With HSE06 hybrid DFT, we obtain for Ge2ZrTiO6 (space group I4mm) a calculated VBM–CBM gap of 2.5 eV.
With DFT (PBE), we obtain for a sheet of HAlO2 (uniaxial strain εyy = -1.2%, y in-plane and ⊥ shortest lattice vector) (remark: doubtful: the differences between the cells may be largely numerical noise or rounding) a harmonic average of the effective mass of holes over crystal directions of 0.771 m_e.
With r²SCAN+rVV10, we obtain for AgP2VSe6 (space group C2) (remark: doubtful: it includes the strain energy of another functional's geometry) a ΔHf of -0.4 eV per atom.
Calculations on a sheet of Bi2GaSbTe6 with PW91 yield a calculated minimum direct energy gap of 0.628 eV.